LDA run on trigonal Li3FeF6 (lithium hexafluoroferrate(III)) (space group P-31m), neutral F vacancy, periodic cell with 30 atoms finished: mean outward relaxation of the nearest neighbours around the defect = 0.198 Å, largest displacement of a host atom = 0.349 Å